Computed values

When the reaction Si-O + H2 → Si-H + H-O of one molecule with one Si-O bond in amorphous silicon oxycarbide with 9% C and no H (modelled as Si42C10O64) (at one 1.61 Å bond picked as typical, with the attacked Si bonded to 4 O, and the leaving O to 2 Si at an angle of 121° to the bond) is calculated with r2SCAN+rVV10 (remark: not checked against measurements; the glass is a bond-switching model), the E(pre-reaction complex) − E(empty glass) − E(free molecule) is -0.13 eV. We ran detailed balance with unit sticking on optB88-vdW//rev-vdW-DF2 on CH3C(CH2)CH3 adsorbed on Si-terminated hexagonal MoSi2(10-11) (remark: the same calculation in rev-vdW-DF2 missed its lab check on binding energies) and found that its log10 of the rate constant for desorption in s⁻¹ at 200 °C is 4.7, its log10 of the rate constant for desorption in s⁻¹ at 300 °C is 7.0 and its log10 of the rate constant for desorption in s⁻¹ at 400 °C is 8.6. When β-Ga2O3 (C2/m) containing Ge_Ga defects at 6.3×10²⁰ cm⁻³ (1.67% of all Ga sites) (periodic array of neutral dopants, site beside 4 O, at the undoped r2SCAN lattice, site symmetry m) is calculated with r2SCAN (remark: the same calculation in HSE06 missed its lab check; another form is close in energy, and other methods may prefer it), the spin–orbit coupling (SOC) correction to the optical mass for rigid-band filling of the pure host to the same electron density is 0.0 %. When the gas-phase dissociative ionization e⁻ + RhOF2 → RhF2⁺ + O + 2 e⁻ is calculated with PBE0-D3(BJ)//ωB97X-D3(BJ) (remark: not checked against measurements), the thermodynamic threshold (T = 0 K) is 13.71 eV. When the point defect V_O in HZO (#7) (O site, CN = 2 Hf + 1 Zr, ⟨d⟩ = 2.11 Å, M = 0 μB (q = +2) and 1 μB (q = +1)) is calculated with r2SCAN (remark: such values missed their lab check), the relaxation energy in charge state +2, from the equilibrium geometry of charge state +1 is 1.11 eV, the S_HR in charge state +2, from the geometry of charge state +1 is 37, the effective phonon frequency ħΩ for charge state +2 in the +2/+1 configuration coordinate diagram is 25 meV, the relaxation energy in charge state +1, from the equilibrium geometry of charge state +2 is 1.08 eV, the S_HR in charge state +1, from the geometry of charge state +2 is 35 and the effective phonon frequency ħΩ for charge state +1 in the +2/+1 configuration coordinate diagram is 25 meV. We ran HSE06 on r2SCAN geometries on an O atom (neighbours Ga at 1.85 Å (which has 3 O), Ga at 1.93 Å (5 O), Zn at 2.10 Å (4 O), Zn at 2.20 Å (4 O); 2.34 Å from the defect) at an O vacancy holding one H (charge 0; as H on metal; the missing O was bonded to 1 Ga and 3 Zn; nearest metals Ga at 1.7 Å, Zn at 2.1 Å, Zn at 2.1 Å, Zn at 2.5 Å and Ga at 3.2 Å) in amorphous Ga-Zn-O with Ga:Zn = 1:5 (remark: a learned potential made the glass; this form is never the stable one in HSE06) and found that its local s spin magnetization inside the PAW sphere is 0.007 electrons and its n_p↑ − n_p↓ within the atomic PAW sphere is 0.064 electrons. We ran B2GP-PLYP-D3(BJ)//ωB97X-D3(BJ) on the polar dissociation of an isolated AsO2I molecule to AsO2⁻ and I⁺ by electron impact (remark: not checked against measurements) and found that its thermodynamic threshold (T = 0 K) is 8.32 eV. We ran B2GP-PLYP-D3(BJ)//ωB97X-D3(BJ) on the gas-phase dissociative electron attachment e⁻ + TaH2F → TaHF + H⁻ (remark: not checked against measurements; a ground state's spin is unsure) and found that its thermodynamic threshold (T = 0 K) is 2.77 eV. When adsorbed Rh(C2H4)F5 on Rh(111) is calculated with r2SCAN+rVV10//rev-vdW-DF2 (remark: the same calculation in rev-vdW-DF2 missed its lab check; some starts fell apart, so it may be short-lived; the slab's lower magnetic state isn't used), the reaction energy to form it from solid rhodium and gaseous CH4, HF and H2 is 2.84 eV. When one Na atom on unsupported 1H-MoS2 monolayer at 2% biaxial tensile strain with a closest pair of S vacancies split between the two faces (transition state for permeation through the layer) is calculated with r2SCAN+rVV10, the perpendicular distance from the mid-plane of the sheet is 0.00 Å, the q_Bader(Na) is 0.74 e, the Na magnetic moment (Hirshfeld) is 0.01 μ_B, the spin moment of the whole cell (N↑ − N↓) is 1 μ_B, the shortest Na–Mo interatomic distance is 2.56 Å and the deformation energy of the sheet is 3.59 eV. We ran LAK on r2SCAN geometries on a Zn atom (bonded to 4 O at 1.92 to 2.15 Å) in amorphous In-Zn oxide (In:Zn = 1:3) (defect-free, quenched sample 3) (remark: such values missed their lab check; a learned potential made the glass) and found that its electric quadrupole interaction constant C_Q(⁶⁷Zn) is -25.5 MHz. We ran DD-PBE0 on an O vacancy holding one H in amorphous In-Zn oxide (In:Zn = 1:5) (17 sampled sites that can trap electrons, Fermi level at the conduction band minimum) (remark: a learned potential made the glass; not checked against measurements) and found that its fraction of sites with stable charge state +1 is 94 % and its fraction of sites with stable charge state -1 is 6 %. When a free-standing 1.95 nm thick (001) film of WSi2 (I4/mmm) (15 atomic layers, both faces Si-terminated and cut 1.29 Å above the next W layer) is calculated with PBEsol on rescaled r2SCAN geometries (remark: not checked against measurements), the formation energy per atom relative to the parent bulk crystal at 0 K is 0.242 eV atom⁻¹ and the effective surface energy γ_eff at 0 K (excess energy per nominal area) is 2.82 J/m^2. When the gas-phase dissociative ionization e⁻ + OsMe2 → OsMe⁺ + CH3 + 2 e⁻ is calculated with ωB97M-V//ωB97X-D3(BJ) (remark: not checked against measurements), the thermodynamic threshold (T = 0 K) is 10.53 eV. When CH3CH2CH2(a) → CH3CHCH2(a) + H(a) on the Ru(0001) facet is calculated with rev-vdW-DF2, the C-H bond length in the transition state (breaking bond) is 1.49 Å, the abs(ν_imag) at the TS, rigid slab is 834 cm^-1, the net Bader charge of the adsorbate at the transition state is -0.24 e and the zero-point energy correction to the forward activation energy is -0.11 eV. We ran ωB97X-D3(BJ) on gaseous BCl2I (name: dichloroiodoborane) and found that its zero-point vibrational energy (ZPVE) is 0.188 eV. We ran DD-r2SCAN on the point defect Zn_In in IGZO (#10) (ordered-cation cell, In site, coordination number 6 (O), d_avg = 2.19 Å, M = 2 μB (q = +1), M = 1 μB (q = 0)) and found that its generalised configuration coordinate offset ΔQ between the +1 and 0 charge states is 4.73 amu^½ Å and its ΔR_max between charge states +1 and 0 is 0.38 Å. When one Ir atom filling a single Ni vacancy 0.3 Å beneath the Ni/Si-terminated (111) facet of NiSi (crystal axes b, a, c in order of increasing length) is calculated with r2SCAN+rVV10 on rescaled rev-vdW-DF2 geometries (remark: the same calculation in rev-vdW-DF2 missed its lab check on pure metals), the Ir_Ni defect formation energy (μ_Ir from solid Ir, μ_Ni from ferromagnetic bulk Ni) is -0.70 eV and the seg. energy (ref. like site at depth 4.0 Å, negative favors this site) is -0.27 eV. We ran r2SCAN on Ag in the Mo Σ17 (530)[001] symmetric tilt GB (bcc) (areal solute density 1/0.87 nm⁻²) (remark: only its sign was checked against measurements) and found that its Rice-Wang ΔW_sep per solute, most favorable free-surface site on either side of the fracture (< 0 embrittling) is -1.72 eV and its ΔW_sep per unit area with the solute on its preferred fracture surface, at the most stable site is -0.32 J/m^2. We ran HSE06 on a silicon dangling bond back-bonded to three carbon atoms near the interface of SiO2 on the polar basal faces of 4H-SiC (model #2) (in the 4H-SiC, 0.8 Å away from interface 1 with SiO2, Si face (0001)) (remark: one site in one model; this method failed its lab check) and found that its vertical charge transition level (charge 0 to -1) above the valence-band maximum of 4H-SiC is 3.48 eV, its reorganization energy in the final charge state, q = 0 → -1 is 0.55 eV, its vertical charge transition level (charge -1 to 0) above the valence-band maximum of 4H-SiC is 2.13 eV, its reorganization energy in the final charge state, q = -1 → 0 is 0.79 eV and its mass-weighted structural difference between the equilibrium geometries in charge states 0 and -1 is 1.7 amu^½ Å. When pyridine adsorbed on a free monolayer of WSe2 (not dissociated, surface concentration 0.66E14 cm-2) is calculated with rev-vdW-DF2//r2SCAN+rVV10 (remark: not checked against measurements), the E_ads (negative for stable adsorption) is -0.42 eV. When the reaction Hf(NMe2)4 → HfC8H24N4(H)* (in which the surface's O-H bond parts, with what it took from the surface in brackets; Hf(NMe2)4 = tetrakis(dimethylamido)hafnium) at a full inhibitor layer of chlorotrimethylsilane (bound by SiMe3Cl + H* → SiC3H9* + HCl; 2.5 per nm²) on a-HfO2 with a surface OH coverage of 6.7 per nm² (cell footprint 1.19 nm²) is calculated with rev-vdW-DF2//r2SCAN+rVV10 (remark: not checked against measurements; one patch of a glass that a learned potential made), the transition-state energy relative to the separated reactants is -0.28 eV, the activation barrier from the adsorbed state is 0.46 eV and the transition-state energy difference between the inhibited and uninhibited surfaces (inhibited − uninhibited, each at its best site) is 1.60 eV. We ran LAK on barium (#63) (r2SCAN-relaxed structure, a < c < b) (remark: the structure isn't fully relaxed; the lattice has imaginary phonons at 295 K in one or more functionals) and found that its ρ₀λ product along a (constant mean free path approximation) is 35.6 ×10⁻¹⁶ Ω m², its ρλ along the b axis at constant λ is 35.5 ×10⁻¹⁶ Ω m², its (ρ₀λ)_c, constant mean free path is 29.7 ×10⁻¹⁶ Ω m² and its resistivity-mean free path product ρλ in the constant-λ approximation (from the orientationally averaged conductivity) is 33.4 ×10⁻¹⁶ Ω m². When the CF2 adsorbate on an a-Si2N2O slab (areal densities in nm⁻²: NH2 = 1.7, OH = 3.4, NH = 3.4) (coverage 0.85 per nm², reacted: its C on 1 N and 1 Si, inserted into a surface bond, and in the surface 1 Si-N bond opened) is calculated with r2SCAN+rVV10 (remark: not checked against measurements; one small patch, and a learned potential made the glass; the surface is metastable, as it has a lower form; other products may be lower), the E_ads for reactive adsorption from the gas phase (negative if exothermic) is -2.48 eV. We ran rev-vdW-DF2 on Al2I6 (solid) (molecular solid crystallizing in P21/c, primitive cell containing 2 formula units) and found that its average Al–I bond length is 2.589 Å and its shortest intermolecular d(I···I) is 4.12 Å. When an In atom (with a share of the trapped electrons; neighbours O at 2.18, 2.22, 2.24 and 2.34 Å; nearest metal Zn at 2.73 Å; 2.71 Å from the defect) at interstitial H (charge -1; as a hydroxyl; nearest metals Zn at 2.3 Å, Zn at 2.4 Å, In at 2.7 Å, In at 2.7 Å and In at 3.1 Å) in amorphous In-Ga-Zn oxide (In:Ga:Zn = 5:1:6) is calculated with r2SCAN (remark: not checked against measurements; a learned potential made the glass; metals trap two of the electrons, and in HSE06 such forms are almost never as stable as charge +1; includes a lasting rearrangement of the glass; without the cell's charged background, about 0.2 eV higher per unit of positive charge; with the core hole its sign may differ), the In 1s binding energy shift without final-state effects, relative to the In average in the defect-free film is 0.43 eV and the ΔE_B(In 1s, initial state) with respect to the same site in the defect-free cell is 0.63 eV. We ran r2SCAN on a Ga atom (bonded to 4 O; 3.57 Å from the defect) at an O vacancy holding one H (charge -1; as H on metal; the missing O was bonded to 2 Ga and 1 Zn; nearest metals In at 1.8 Å, Zn at 2.1 Å, Ga at 2.7 Å, In at 3.0 Å and Ga at 3.1 Å) in amorphous In-Ga-Zn oxide (In:Ga:Zn = 1:1:2) (remark: not checked against measurements; a learned potential made the glass; it may ionize in a larger cell; metals trap two of the electrons, and in HSE06 such forms are almost never as stable as charge +1; without the cell's charged background, about 0.2 eV higher per unit of positive charge; with the core hole its sign may differ) and found that its Ga 1s binding energy shift without final-state effects, relative to the Ga average in the defect-free film is 0.11 eV and its ΔE_B(Ga 1s, initial state) with respect to the same site in the defect-free cell is 0.08 eV. When a Si atom (bonded to 3 H and N, and to O of the surface) of intact adsorbed trisilylamine on clean α-Al2O3(0001) (0.73 nm⁻² coverage) is calculated with r2SCAN+rVV10 (remark: at best metastable, as a reacted form is lower), the shortest Si-H bond distance is 1.48 Å, the distance from Si to its farthest bonded H neighbor is 1.70 Å, the Si–N bond length is 2.03 Å, the r(Si_ads–O_surf) is 1.71 Å and the vertical distance above the highest heavy atom of the adsorbate-free surface is 1.9 Å. When the perovskite polymorph of SrHfO3 (equilibrium Pnma lattice, pseudocubic axes a, b, c from shortest to longest) is calculated with PBEsol on r2SCAN+rVV10 geometries (remark: not checked against measurements), the average Born effective charge of Sr along the a axis is 2.47 e, the avg. Sr Born effective charge (BEC, bb component) is 2.52 e, the mean cc component of the Born effective charge tensor of Sr is 2.52 e, the average Born effective charge of Hf along the a axis is 5.73 e, the avg. Hf Born effective charge (BEC, bb component) is 5.71 e and the mean cc component of the Born effective charge tensor of Hf is 5.71 e. When β-Ga2O3 (C2/m) with Ce on 2.5% of the Ga sites (9.5×10²⁰ cm⁻³) (periodic array of neutral dopants, site beside 6 O, at the undoped r2SCAN lattice, no spin-orbit coupling) is calculated with TASK on r2SCAN geometries (remark: not checked against measurements; dopant states pin the Fermi level, so the carrier count is an estimate), the E_F − E_C is 0.433 eV. We ran B3LYP-D4/C-PCM on the transition state in the aqueous cleavage of the Ti-O bond of Ti(OH)3-OTi(OH)3 (a cluster model of TiO2) by water (helped by NH3) (3 further explicit waters, etchant at 1 mol/L, hydrolysis; at this point: Ti-O breaks) and found that its internuclear distance of the scissile Ti–O bond to the leaving group is 2.805 Å and its imaginary frequency (absolute value) is 102 cm^-1. We ran harmonic transition-state theory on optB88-vdW//rev-vdW-DF2 on the reaction Al(acac)* → Al* + acac* on Al-terminated θ-CuAl2(001) precovered with 10.9 O per nm² (1.46 nm² cell, acac: acetylacetonate) (remark: the same calculation in rev-vdW-DF2 missed its lab check on clean surfaces' barriers; the surface itself rearranges; the layer rearranges into a lower form than its reference; the layer has a lower arrangement that the search missed; the saddle has no imaginary mode on a rigid slab; counts from the reactant's rearranged layer; the top may be too high, as its layer is in a higher form than the reactant's; may include a further rebuilding of the surface; the barrier may be too low, as DFT didn't follow the whole path) and found that its log10 of the forward rate constant in s⁻¹ at 200 °C is -9.9, its log10 of the forward rate constant in s⁻¹ at 300 °C is -5.9 and its log10 of the forward rate constant in s⁻¹ at 400 °C is -3.2.